DFT results

surface reaction AlH2Br* → AlH2* + Br* on aluminum-terminated D023-ZrAl3(110) by harmonic transition-state theory on rev-vdW-DF2 (remark: this method missed its lab check on barriers) -> decadic logarithm of the forward rate coefficient in s⁻¹ at 200 °C 10.6, decadic logarithm of the forward rate coefficient in s⁻¹ at 300 °C 11.0, decadic logarithm of the forward rate coefficient in s⁻¹ at 400 °C 11.3, log10 of the site-normalized backward rate constant in s⁻¹ at unit coverages, 300 °C 11.0, reactive sticking coefficient at 300 °C (log10) 0.0
RhCl(CO)2 + Si → Rh(CO)2 + SiCl reaction with all species adsorbed on Rh(100) by harmonic transition-state theory on optB88-vdW//rev-vdW-DF2 (remark: the same calculation in rev-vdW-DF2 missed its lab check on barriers; a lower path, on which other bonds change too, may exist) -> log10 of the forward reaction rate per site in s⁻¹ at unit coverages and 200 °C 4.9, log10 of the forward reaction rate per site in s⁻¹ at unit coverages and 300 °C 6.3, log10 of the forward reaction rate per site in s⁻¹ at unit coverages and 400 °C 7.3, log10 of the site-normalized backward rate constant in s⁻¹ at unit coverages, 300 °C 3.7
dissociation of adsorbed CHCHCC into adsorbed C2H2 and C2 on Si/Ti-terminated C54-TiSi2(131) (axis setting a < b < c) by harmonic transition-state theory on RPBE//rev-vdW-DF2 -> decadic logarithm of the forward rate coefficient in s⁻¹ at 200 °C -5.3, decadic logarithm of the forward rate coefficient in s⁻¹ at 300 °C -2.0, decadic logarithm of the forward rate coefficient in s⁻¹ at 400 °C 0.4, log10 of the site-normalized backward rate constant in s⁻¹ at unit coverages, 300 °C -1.9
the reaction Hf(NH)I4* → HfI4* + NH* on Hf/N-terminated HfN(100) by harmonic transition-state theory on rev-vdW-DF2 (remark: this method missed its lab check on barriers; the saddle has no imaginary mode on a rigid slab) -> decadic logarithm of the forward rate coefficient in s⁻¹ at 200 °C -8.8, decadic logarithm of the forward rate coefficient in s⁻¹ at 300 °C -5.1, decadic logarithm of the forward rate coefficient in s⁻¹ at 400 °C -2.5, log10 of the site-normalized backward rate constant in s⁻¹ at unit coverages, 300 °C 1.9
reaction MoI4* + SiH3* → MoI3* + SiH3I* on tetragonal MoSi2(110) with a mixed Mo/Si termination by harmonic transition-state theory on RPBE//rev-vdW-DF2 -> log10 of the forward reaction rate per site in s⁻¹ at unit coverages and 200 °C 6.5, log10 of the forward reaction rate per site in s⁻¹ at unit coverages and 300 °C 7.6, log10 of the forward reaction rate per site in s⁻¹ at unit coverages and 400 °C 8.3, log10 of the site-normalized backward rate constant in s⁻¹ at unit coverages, 300 °C 9.0
the reaction Ni(PF3)* → Ni* + PF3* on Al-terminated Ni2Al3(10-11) by harmonic transition-state theory on RPBE//rev-vdW-DF2 (remark: the barrier may be too low, as DFT didn't follow the whole path; an earlier saddle may be higher) -> decadic logarithm of the forward rate coefficient in s⁻¹ at 200 °C 3.1, decadic logarithm of the forward rate coefficient in s⁻¹ at 300 °C 4.9, decadic logarithm of the forward rate coefficient in s⁻¹ at 400 °C 6.1
CH3CH2C(ads) → CH3CHC(ads) + H(ads) on Ti5Si3(0001) with mixed Si/Ti termination by harmonic transition-state theory on r²SCAN+rVV10//rev-vdW-DF2 (remark: the same calculation in rev-vdW-DF2 missed its lab check on barriers; run without spin, with rev-vdW-DF2's change with spin added; the program warned about an electronic state; the barrier may be too low, as DFT didn't follow the whole path) -> decadic logarithm of the forward rate coefficient in s⁻¹ at 200 °C 5.4, decadic logarithm of the forward rate coefficient in s⁻¹ at 300 °C 6.7, decadic logarithm of the forward rate coefficient in s⁻¹ at 400 °C 7.7, log10 of the site-normalized backward rate constant in s⁻¹ at unit coverages, 300 °C -1.7
SiF2CH3(ads) → SiFCH3(ads) + F(ads) on CoSi2(110) with mixed Co/Si termination by harmonic transition-state theory on rev-vdW-DF2 (remark: this method missed its lab check on barriers) -> decadic logarithm of the forward rate coefficient in s⁻¹ at 200 °C 8.4, decadic logarithm of the forward rate coefficient in s⁻¹ at 300 °C 9.2, decadic logarithm of the forward rate coefficient in s⁻¹ at 400 °C 9.8, log10 of the site-normalized backward rate constant in s⁻¹ at unit coverages, 300 °C 11.2
ALD surface step Ir(CH2CHCH2)3* + O* → Ir(CH2CHCH2)2(CH2CHCH)* + OH* on Ir(111) with 7.4 nm⁻² of preadsorbed O, periodic surface cell of 1.61 square nanometres by harmonic transition-state theory on r²SCAN+rVV10//rev-vdW-DF2 (remark: the same calculation in rev-vdW-DF2 missed its lab check on clean surfaces' barriers; the barrier may be far too high, as the path may not begin at the reactant's lowest pose; may be too fast, as any rise to the separated fragments isn't counted) -> log10 of the forward reaction rate per site in s⁻¹ at unit coverages and 200 °C 0.1, log10 of the forward reaction rate per site in s⁻¹ at unit coverages and 300 °C 2.3, log10 of the forward reaction rate per site in s⁻¹ at unit coverages and 400 °C 3.9
the reaction Hdmap* → dmap* + H* on Al/Cu-terminated θ-CuAl2(101), Hdmap: 1-dimethylamino-2-propanol, dmap: 1-dimethylamino-2-propoxide by harmonic transition-state theory on r²SCAN+rVV10//rev-vdW-DF2 (remark: the same calculation in rev-vdW-DF2 missed its lab check on barriers) -> decadic logarithm of the forward rate coefficient in s⁻¹ at 200 °C 10.6, decadic logarithm of the forward rate coefficient in s⁻¹ at 300 °C 11.0, decadic logarithm of the forward rate coefficient in s⁻¹ at 400 °C 11.4, log10 of the site-normalized backward rate constant in s⁻¹ at unit coverages, 300 °C 1.5, reactive sticking coefficient at 300 °C (log10) 0.0
the reaction H2O* → OH* + H* on Mo(321) precovered with 3.0 (CH3)3CN per nm², 1.67 nm² cell by harmonic transition-state theory on rev-vdW-DF2 (remark: this method missed its lab check on clean surfaces' barriers; the layer rearranges into a lower form than its reference; the layer has a lower arrangement that the search missed; counts from the reactant's rearranged layer; the top may be too high, as its layer is in a higher form than the reactant's; the search may have missed a lower arrangement of the layer) -> decadic logarithm of the forward rate coefficient in s⁻¹ at 200 °C 10.5, decadic logarithm of the forward rate coefficient in s⁻¹ at 300 °C 10.9, decadic logarithm of the forward rate coefficient in s⁻¹ at 400 °C 11.2
Si2H6* → SiH3SiH2* + H* on the Ni-terminated (100) surface of δ-Ni2Si (b < a < c setting) with 2.9 CH2CHCH2/nm² preadsorbed, periodic surface cell of 1.05 square nanometres by harmonic transition-state theory on optB88-vdW//rev-vdW-DF2 (remark: the same calculation in rev-vdW-DF2 missed its lab check on clean surfaces' barriers; the layer rearranges into a higher form than its reference, and a lower one may exist; it may split as it lands) -> decadic logarithm of the forward rate coefficient in s⁻¹ at 200 °C 12.7, decadic logarithm of the forward rate coefficient in s⁻¹ at 300 °C 12.8, decadic logarithm of the forward rate coefficient in s⁻¹ at 400 °C 12.9
surface reaction Si3H8(ads) → SiH3SiHSiH3(ads) + H(ads) on Co/Si-terminated CoSi(100) initially covered with CO at 3.4 per nm², periodic surface cell of 1.17 square nanometres by harmonic transition-state theory on optB88-vdW//rev-vdW-DF2 (remark: the same calculation in rev-vdW-DF2 missed its lab check on clean surfaces' barriers; it may split as it lands; the barrier may be too low, as DFT didn't follow the whole path) -> decadic logarithm of the forward rate coefficient in s⁻¹ at 200 °C 12.5, decadic logarithm of the forward rate coefficient in s⁻¹ at 300 °C 12.8, decadic logarithm of the forward rate coefficient in s⁻¹ at 400 °C 13.0
reaction Al(CH3)3* → Al(CH3)2* + CH3* on Al-terminated γ-TiAl(110) precovered with 4.4 N(CH3)2 per nm², periodic surface cell of 1.37 square nanometres by harmonic transition-state theory on optB88-vdW//rev-vdW-DF2 (remark: the same calculation in rev-vdW-DF2 missed its lab check on clean surfaces' barriers; an adsorbed state may be short-lived; it may split as it lands; the saddle has no imaginary mode on a rigid slab; the layer rearranges into a higher form than its reference, and a lower one may exist) -> decadic logarithm of the forward rate coefficient in s⁻¹ at 200 °C -6.4, decadic logarithm of the forward rate coefficient in s⁻¹ at 300 °C -3.7, decadic logarithm of the forward rate coefficient in s⁻¹ at 400 °C -1.7
surface reaction SiHCl3_ad → SiHCl2_ad + Cl_ad on Si-terminated TaSi2(10-12) in the presence of 7.9 coadsorbed Br per nm², periodic surface cell of 1.53 square nanometres by harmonic transition-state theory on RPBE//rev-vdW-DF2 (remark: the surface itself rearranges; the layer has a lower arrangement that the search missed; the layer rearranges into a higher form than its reference, and a lower one may exist; may include a further rebuilding of the surface; only an estimate, as no saddle converged; the reactant is unbound in this method, so this means little) -> decadic logarithm of the forward rate coefficient in s⁻¹ at 200 °C -26.4, decadic logarithm of the forward rate coefficient in s⁻¹ at 300 °C -19.8, decadic logarithm of the forward rate coefficient in s⁻¹ at 400 °C -15.1
reaction cyclo[C(CH3)N(CH3)SiHN(CH3)]* → SiHN(C(CH3)(NCH3))(CH3)* on Ni/Si-terminated NiSi(010) (axes b < a < c) by harmonic transition-state theory on r²SCAN+rVV10//rev-vdW-DF2 (remark: the same calculation in rev-vdW-DF2 missed its lab check on barriers) -> decadic logarithm of the forward rate coefficient in s⁻¹ at 200 °C 12.4, decadic logarithm of the forward rate coefficient in s⁻¹ at 300 °C 12.5, decadic logarithm of the forward rate coefficient in s⁻¹ at 400 °C 12.6, log10(k_rev/s⁻¹) at 300 °C 10.9
CNH2(ads) → CNH(ads) + H(ads) on RuAl(110) with mixed Al/Ru termination by harmonic transition-state theory on RPBE//rev-vdW-DF2 -> decadic logarithm of the forward rate coefficient in s⁻¹ at 200 °C -0.1, decadic logarithm of the forward rate coefficient in s⁻¹ at 300 °C 2.2, decadic logarithm of the forward rate coefficient in s⁻¹ at 400 °C 3.9, log10 of the site-normalized backward rate constant in s⁻¹ at unit coverages, 300 °C 1.9
dissociation of adsorbed Ru(cyclo[CCHCHCHCHCH]) into Ru* and cyclo[CCHCHCHCHCH]* on Ru(0001) by harmonic transition-state theory on optB88-vdW//rev-vdW-DF2 (remark: the same calculation in rev-vdW-DF2 missed its lab check on barriers; an adsorbate's ring lies on the surface, and has nearly left its metal) -> decadic logarithm of the forward rate coefficient in s⁻¹ at 200 °C 9.3, decadic logarithm of the forward rate coefficient in s⁻¹ at 300 °C 10.0, decadic logarithm of the forward rate coefficient in s⁻¹ at 400 °C 10.4
CHCHCCHCHC(a) → CHCCHCHC(a) + CH(a) on the platinum (111) surface by harmonic transition-state theory on RPBE//rev-vdW-DF2 -> decadic logarithm of the forward rate coefficient in s⁻¹ at 200 °C 1.5, decadic logarithm of the forward rate coefficient in s⁻¹ at 300 °C 3.5, decadic logarithm of the forward rate coefficient in s⁻¹ at 400 °C 4.9, log10 of the site-normalized backward rate constant in s⁻¹ at unit coverages, 300 °C 1.8
bond scission of adsorbed Ni(CH3)Cl that gives NiCl* and CH3* on the Al-terminated (100) surface of NiAl by harmonic transition-state theory on r²SCAN+rVV10//rev-vdW-DF2 (remark: the same calculation in rev-vdW-DF2 missed its lab check on barriers; the saddle has no imaginary mode on a rigid slab) -> decadic logarithm of the forward rate coefficient in s⁻¹ at 200 °C 7.5, decadic logarithm of the forward rate coefficient in s⁻¹ at 300 °C 8.5, decadic logarithm of the forward rate coefficient in s⁻¹ at 400 °C 9.2, log10 of the site-normalized backward rate constant in s⁻¹ at unit coverages, 300 °C 7.3
the reaction TaH(NH2)Cp2* → TaHCp2(NH)* + H* on N-terminated ε-TaN(10-11) by harmonic transition-state theory on rev-vdW-DF2 (remark: this method missed its lab check on barriers; an adsorbate's ring lies on the surface, and has nearly left its metal) -> decadic logarithm of the forward rate coefficient in s⁻¹ at 200 °C 8.2, decadic logarithm of the forward rate coefficient in s⁻¹ at 300 °C 9.0, decadic logarithm of the forward rate coefficient in s⁻¹ at 400 °C 9.7
dissociation of adsorbed CHCHCHCHCCH into adsorbed CHCCHCHCHC and H on Cu(111) by harmonic transition-state theory on optB88-vdW//rev-vdW-DF2 (remark: the same calculation in rev-vdW-DF2 missed its lab check on barriers) -> decadic logarithm of the forward rate coefficient in s⁻¹ at 200 °C 8.0, decadic logarithm of the forward rate coefficient in s⁻¹ at 300 °C 8.9, decadic logarithm of the forward rate coefficient in s⁻¹ at 400 °C 9.6, log10 of the site-normalized backward rate constant in s⁻¹ at unit coverages, 300 °C 8.0